| Crystal | Space group | Case | Functional | Remark | Result |
|---|---|---|---|---|---|
| clean diamond(100)-(2×1) surface with symmetric dimers | - | O atom (bonded to H and C; donating an H bond to O) of intact adsorbed acetylacetone (enol), at a coverage of 0.99/nm² | r²SCAN ΔSCF on r²SCAN+rVV10 geometries | not checked against measurements; at best metastable, as a reacted form is lower | O 1s BE shift vs. O bound to H and C in Hacac vapor -1.27 eV; initial-state part of the O 1s shift (relative to O bonded to H and C in gaseous Hacac) -0.21 eV; final-state (screening) part of the O 1s shift (relative to O bonded to H and C in gaseous Hacac) -1.06 eV |
| amorphous HfO2 with 6.7 F per nm² | - | O atom (bonded to H and C; donating an H bond to F) of intact adsorbed HCOOH, coverage 0.84 per nm² | r²SCAN ΔSCF on r²SCAN+rVV10 geometries | not checked against measurements; one small patch, and a learned potential made the glass; the surface is metastable, as it has a lower form; at best metastable, as a reacted form is lower; a bond of the surface opens; less sure, as electrons probably drifted into a level that the hole pulls down | O 1s core-electron binding energy shift (ΔCEBE) relative to the O with bonded neighbours H and C in HCOOH vapour -0.82 eV; O 1s CLS final-state component relative to gas-phase HCOOH O bound to H and C -1.68 eV |
| In-Zn-O in the amorphous phase (In:Zn at. ratio 2:1) | - | O atom (of those within 4 Å) whose 1s level changes most at interstitial H (charge -1) | HSE06 ΔSCF on r²SCAN geometries | not checked against measurements; a learned potential made the glass; without the cell's charged background, about 0.2 eV higher per unit of positive charge; some sites may ionize in a larger cell; some sites aren't minima in HSE06; some sites include a lasting rearrangement of the glass; most sites probably have a lower form | O 1s core-level shift (CLS) from the mean O 1s binding energy of the defect-free film, averaged over the 10 sites with 3 In and 1 Zn nearest neighbours -0.28 eV; O 1s core-level shift (CLS) averaged over the 4 sites with 4 In as bonded neighbours and referenced to the mean O binding energy in the defect-free film -0.11 eV; O 1s core-level shift (CLS) from the mean O 1s binding energy of the defect-free film, averaged over the 3 sites with 1 In and 2 Zn nearest neighbours -0.42 eV |
| a-HfO2 on a-Al2O3 | - | O atom (bonded to 3 Al at 1.80 to 1.82 Å; 2.4 Å from the defect's centre; 3.9 Å into the amorphous Al2O3 from the other interface) at an O vacancy (charge 0; 5.1 Å into the amorphous Al2O3 from the interface) in a stack | HSE06 ΔSCF | atoms' shifts narrowly missed their lab check; one small model of the interface | defect-induced shift in the O 1s binding energy of the same atom 0.12 eV |
| non-crystalline InGaZnO4 | - | O atom (neighbours Zn at 2.01 Å (which has 4 O), In at 2.12 Å (5 O), In at 2.15 Å (5 O), Ga at 2.19 Å (4 O); 3.83 Å from the defect) at an O vacancy holding one H (charge -1; as H on metal; the missing O was bonded to 2 In and 1 Zn; nearest metals In at 1.8 Å, In at 1.9 Å, Zn at 2.2 Å, Ga at 2.8 Å and Ga at 3.0 Å) | r²SCAN ΔSCF | not checked against measurements; a learned potential made the glass; the structure isn't a minimum in HSE06; it may ionize in a larger cell; metals trap two of the electrons, and in HSE06 such forms are almost never as stable as charge +1; without the cell's charged background, about 0.2 eV higher per unit of positive charge | O 1s core-level binding energy shift relative to the O average in the defect-free film -0.23 eV |
| In-Zn-O in the amorphous phase (In:Zn at. ratio 5:1) | - | O atom (neighbours In at 2.15 Å (which has 5 O), In at 2.24 Å (6 O), In at 2.37 Å (4 O), In at 2.45 Å (6 O); 3.46 Å from the defect) at an O vacancy holding one H (charge -1; as H on metal; the missing O was bonded to 3 In; nearest metals In at 1.7 Å, In at 1.9 Å, In at 2.3 Å, Zn at 3.0 Å and In at 3.8 Å) | LAK ΔSCF on r²SCAN geometries | not checked against measurements; a learned potential made the glass; it may ionize in a larger cell; metals trap two of the electrons, and in HSE06 such forms are almost never as stable as charge +1; without the cell's charged background, about 0.2 eV higher per unit of positive charge | O 1s core-level binding energy shift relative to the O average in the defect-free film -0.36 eV |
| a-Al2O3 on a-In3GaZn2O8 | - | O atom (bonded to 2 Al at 1.82 to 1.91 Å, 1 In at 2.16 Å and 1 Zn at 2.18 Å; 2.5 Å from the defect's centre; 0.6 Å into the amorphous Al2O3 from the interface) at an O vacancy (charge +2; 0.4 Å into the amorphous Al2O3 from the interface) in a stack | PBEsol ΔSCF on HSE06 geometries | atoms' shifts narrowly missed their lab check; one small model of the interface; includes a wider rearrangement of the stack | E_B − ⟨E_B⟩ for O 1s (average taken inside the amorphous Al2O3 without the defect) 0.40 eV; O 1s initial-state shift with respect to the average binding energy in the interior of the amorphous Al2O3 without the defect 1.19 eV; final-state relaxation component of the oxygen 1s photoemission shift from the average line inside the amorphous Al2O3 before the defect is introduced -0.79 eV |
| chlorinated rutile TiO2(110), with 2.6 terminal Cl and 2.6 bridging Cl per nm² | - | O atom (bonded to H and C, and to Ti of the surface; donating an H bond to Cl) of intact adsorbed EtOH, at a coverage of 0.87/nm² | PBEsol ΔSCF on r²SCAN+rVV10 geometries | not checked against measurements | ΔE_B O 1s relative to gas-phase EtOH O bonded to H and C 0.21 eV |
| Cu2O | Pn-3m | Zn on Cu's site next to a vacancy of Cu, charge 0, atom: O with 3 Cu at 1.86 to 1.87 Å and 1 Zn at 2.02 Å, 1.6 Å from the defect | PBEsol ΔSCF on r²SCAN geometries | such values missed their lab check | O 1s core-level shift relative to the perfect crystal -0.34 eV |
| amorphous 4:1:1 indium-gallium-zinc oxide | - | O atom (neighbours Ga at 1.85 Å (which has 4 O), In at 2.06 Å (5 O), In at 2.14 Å (5 O); 2.33 Å from the defect) at an O vacancy (charge +2; the missing O was bonded to 2 In and 1 Ga; nearest metals In at 2.5 Å, Ga at 2.6 Å, In at 2.6 Å, In at 3.2 Å and In at 3.5 Å) | r²SCAN ΔSCF | not checked against measurements; a learned potential made the glass; without the cell's charged background, about 0.2 eV higher per unit of positive charge | O 1s core-level binding energy shift relative to the O average in the defect-free film 0.77 eV |
| 1L MoS2 covered by amorphous HfO2 | - | O atom (bonded to 3 Hf at 1.97 to 2.20 Å; 2.1 Å from the defect's centre; 3.3 Å into the amorphous HfO2 from the interface) at an O vacancy (charge 0; 4.2 Å into the amorphous HfO2 from the interface) in a stack | r²SCAN ΔSCF on HSE06+D3(BJ) geometries | atoms' shifts narrowly missed their lab check; one small model of the interface | E_B − ⟨E_B⟩ for O 1s (average taken inside the amorphous HfO2 without the defect) 0.19 eV |
| Ti3AlC(001)/m-HfO2(001)/Ti3AlC(001) MIM structure | - | O atom (bonded to 1 Si at 1.63 Å, 1 Hf at 2.04 Å and 1 Ti at 2.07 Å; bonded to the added Si; 2.0 Å into the monoclinic HfO2(001) from the electrode's outer plane) at Si on Hf's site (2.9 Å into the monoclinic HfO2(001) from the electrode's outer plane) in a stack | PBEsol ΔSCF on r²SCAN geometries | atoms' shifts narrowly missed their lab check; one small model of the interface; the stack's own moments are left out | defect-induced shift in the O 1s binding energy of the same atom 0.99 eV; initial-state O 1s binding energy shift relative to the same atom in the defect-free structure 0.43 eV; final-state term of ΔE_B(O 1s) relative to the same atom in the defect-free model 0.56 eV |
| Ga-Zn-O in the amorphous phase (Ga:Zn at. ratio 1:5) | - | O atom (neighbours Ga at 1.88 Å (which has 4 O), Zn at 1.95 Å (4 O), Zn at 1.99 Å (4 O), Zn at 2.24 Å (5 O); 2.49 Å from the defect) at an O vacancy with one H 2.4 Å away (charge -1; as H on metal; the missing O was bonded to 4 Zn; the metals nearest to the vacant site are Zn at 1.6 Å, Zn at 1.6 Å, Zn at 1.8 Å, Zn at 2.3 Å and Zn at 3.2 Å) | LAK ΔSCF on r²SCAN geometries | not checked against measurements; a learned potential made the glass; the structure isn't a minimum in HSE06; it may ionize in a larger cell; metals trap two of the electrons, and in HSE06 such forms are almost never as stable as charge +1; without the cell's charged background, about 0.2 eV higher per unit of positive charge | O 1s core-level binding energy shift relative to the O average in the defect-free film 0.15 eV |
| unfunctionalized (10-10) face of ZnO in the wurtzite structure | - | O atom (bonded to H and C, and to Zn of the surface; donating an H bond to O) of intact adsorbed EtOH, at a coverage of 0.75/nm² | HSE06 ΔSCF on r²SCAN+rVV10 geometries | not checked against measurements | ΔE_B O 1s relative to gas-phase EtOH O bonded to H and C -0.84 eV |
| In-Ga-O in the amorphous phase (In:Ga at. ratio 2:1) | - | O atom (of a hydroxyl; neighbours In at 2.09 Å (which has 7 O), In at 2.19 Å (6 O), In at 2.36 Å (6 O); H at 1.006 Å; 1.01 Å from the defect) at interstitial H (charge +1; as a hydroxyl; nearest metals In at 2.3 Å, In at 2.5 Å, In at 2.8 Å, In at 2.8 Å and In at 2.8 Å) | HSE06 ΔSCF on r²SCAN geometries | a learned potential made the glass; without the cell's charged background, about 0.2 eV higher per unit of positive charge | O 1s core-level binding energy shift relative to the O average in the defect-free film 0.82 eV |
| amorphous 2:1:3 indium-gallium-zinc oxide | - | O atom (neighbours Zn at 1.89 Å (which has 4 O), Zn at 1.96 Å (5 O), Zn at 2.09 Å (5 O), In at 2.12 Å (4 O); 2.89 Å from the defect) at interstitial H (charge -1; as H on metal; nearest metals In at 1.8 Å, Zn at 2.4 Å, Zn at 2.5 Å, In at 2.8 Å and Zn at 3.0 Å) | LAK ΔSCF on r²SCAN geometries | not checked against measurements; a learned potential made the glass; usually not the lowest form at this charge; without the cell's charged background, about 0.2 eV higher per unit of positive charge | O 1s core-level binding energy shift relative to the O average in the defect-free film 0.04 eV |